Computed values

1. B4 Mn1 Zr2 (space group Immm, orthorhombic): DFT-r2SCAN mean distance from Mn to its 6 nearest neighbours 2.462 Å